Compound, Space group, Case, Method, Remark, "Step binding energy (most stable step site vs. most stable terrace site, positive if the step is favored) [eV]", Change in step line energy upon B segregation from the terrace to the step edge [meV/Å], log10 enrichment factor of the preferred step site over the preferred terrace site from dilute-limit Boltzmann statistics at 25 °C, log10 enrichment factor of the preferred step site over the preferred terrace site from dilute-limit Boltzmann statistics at 200 °C, log10 enrichment factor of the preferred step site over the preferred terrace site from dilute-limit Boltzmann statistics at 400 °C
cubic copper, Fm-3m, "atomic B_ads on the (111) face, unreconstructed, with the B step (close-packed, with a triangular microfacet), on the vicinal (332) surface with terraces 11.7 Å wide, one B per 7.6 Å of step", RPBE on rescaled PBEsol geometries, the same calculation in r2SCAN+rVV10 missed its lab check, 0.75, -96, 12.6, 7.9, 5.6